First-principles data

Y2Se2Te in No. 71 was studied in r2SCAN+SOC (remark: doubtful: it includes the strain energy of another functional's geometry), where its formation energy equals -2.0 eV/atom.

hcp Cd in No. 194 was studied in r2SCAN meta-GGA, where its density of states within about 0.2 eV of the Fermi level equals 0.202 states/eV per atom, its mean Fermi velocity equals 15.04 10⁵ m/s, its Drude plasma energy (mean over directions) equals 7.974 eV, its Drude plasma energy (in the basal plane) equals 7.880 eV, its Drude plasma energy (along c) equals 8.159 eV and its resistivity times mean free path, ρλ (mean over directions) equals 12.43 10⁻¹⁶ Ω m².

ordered CuInS1.5Te0.5 in No. 5 was studied in r2SCAN meta-GGA, where its mean electron effective mass equals 0.07 m_e.

Within rMS-RPBEl, TaW2 in No. 67 is found to have a density of states within about 0.2 eV of the Fermi level of 0.507 states/eV per atom.

Zn3Cd2In2S8 in No. 22 ((001)-plane biaxial strain: -1.2%) was studied in r2SCAN meta-GGA, where its volume equals 23 Å³/atom.

Pb4SeS3 in Pm-3m was studied in HSE06 hybrid DFT, where its calculated band gap equals 0.8 eV.

PtLi2In in No. 123 (lattice parameters set to PtAu2In values) was studied in DFT (PBEsol), where its resistivity times mean free path, ρλ (in the basal plane) equals 10.55 10⁻¹⁶ Ω m² and its resistivity times mean free path, ρλ (along c) equals 12.27 10⁻¹⁶ Ω m².

TaWMo2Si8 in No. 47 was studied in HSE06 hybrid DFT, where its volume equals 14 Å³/atom.